Simulation summary

1. Zn3S2Te (No. 44): Stillinger-Weber (force field) average volume per atom 22.8 Å3/atom
2. GdFeO3-type RhBiO3, (0 0 1) face, 10.6 Å thick film: mBEEF (remark: doubtful: the cells may differ in a second way, such as a distortion that only some of them made, so their differences needn't come from the stated change) conduction band minimum below the vacuum level 4.37 eV
3. Sc2YGdO6 (No. 31): HSE06 effective mass of electrons 1.76 m_e
4. Au3Rb2CsAs2 (No. 166): HSE06 theoretical bandgap energy 1.85 eV
5. BeMgGe2P3Sb (No. 1): HSE06 average volume per atom 21.4 Å3/atom
6. C3A (No. 139), P_O (next to 1 Al), 1 of 30 replaced: LDA (remark: doubtful: it includes the strain energy of another functional's geometry) substitution energy 7.91 eV
7. Sn3Si4 (C2/m), neutral Si vacancy (site 2 of 4), 42-atom cell: r²SCAN average outward displacement of the defect's nearest neighbors -0.388 Å, maximum change in position of a host atom 0.596 Å
8. VW2Ta2C5 (No. 139), (1 1 0) face, 6.5 Å thick film: PBEsol DOS near EF (about ±0.2 eV) 0.574 states/eV per atom
9. Ag9Al2Sn (P4/mmm), neutral Sn-on-Al antisite, 24-atom cell: r²SCAN DOS near EF (about ±0.4 eV) 0.271 states/eV per atom
10. RuSbP (No. 31), (1 1 0) face, 10.6 Å thick film: HSE06 work function φ 4.65 eV
11. Zn2PdTi (No. 216), neutral V_Zn (next to 4 Pd and 4 Zn), 32-atom cell, chemical potentials of the pure elements: PET-MAD-S 1.6 (machine-learned potential) E_f 1.75 eV
12. Au3Ca2Sr (No. 123), (1 0 1) face, 6.9 Å thick film: r²SCAN+SOC surface formation energy 0.81 J/m²
13. ZnPt2Si2 (No. 12), (1 1 0) face, 8.2 Å thick film: PBEsol DOS near EF (about ±0.2 eV) 0.273 states/eV per atom
14. SnNi4U (No. 216), neutral V_Ni, 24-atom simulation cell: PBEsol average outward displacement of the defect's nearest neighbors -0.068 Å, maximum change in position of a host atom 0.138 Å
15. Sn2HgBi2 (P4/mbm), (100) surface, 12.9 Å film: r²SCAN (remark: doubtful) work function φ 4.08 eV
16. NbTaY2Si2 (No. 115), neutral H_i, 24-atom cell, chemical potentials of the pure elements: PBEsol E_f -1.08 eV
17. ZnBeS2, (11-20)-cut slab, thickness ≈ 7 Å, indexed as {110} in the underlying cubic cell: HSE03 conduction band minimum below the vacuum level 2.91 eV
18. Sn2Mn2Cu (No. 51), Al_Sn (6-fold site), 25% Al-doped: r²SCAN unit-cell parameter a 5.370 Å, cell parameter along the b axis 4.257 Å, c-axis length 7.517 Å, mean distance between the dopant and its 6 nearest neighbours 2.655 Å, volumetric strain based on volume per atom -3.199 %
19. stannite Cu2CdSnSe4 (I-42m), Ni substituting for Sn, 1 in 4: TM (remark: doubtful: it includes the strain energy of another functional's geometry) substitution energy 1.36 eV
20. β-niobium hemicarbide (No. 162), Ce_Nb, 1 of 18 replaced: M06-SX DOS near EF (about ±0.4 eV) 0.328 states/eV per atom
21. Al2Zn2Au5 (No. 12), (0 1 0) face, 8.7 Å thick film: HSE06 DOS near EF (about ±0.2 eV) 0.273 states/eV per atom
22. ZnPd2Pt5 (No. 55), Mn_Pt (site 3 of 3), 5% Mn-doped: r²SCAN+rVV10 (remark: doubtful) net spin magnetization integrated over the cell 5.718 μB
23. Zn2AgY3 (No. 123), (1 0 1) face, 10.1 Å thick film: PBEsol surface formation energy 1.41 J/m²
24. RhV15 (No. 221), W_V (site 4 of 4), 1 of 30 replaced: r²SCAN unit-cell parameter a 5.970 Å, mean distance between the dopant and its 8 nearest neighbours 2.607 Å, volumetric strain based on volume per atom 0.639 %